According to HSE06, oxygen vacancy, amorphous InGaZnO4, 270 K/ps cooling (168-atom supercell, sample 1, EF at the CBM, referenced to ½O2) (remark: a learned potential made the glass; not checked against measurements; corrected for the glass's own relaxation) has a formation energy at the most stable site (charge +2) of 2.25 eV.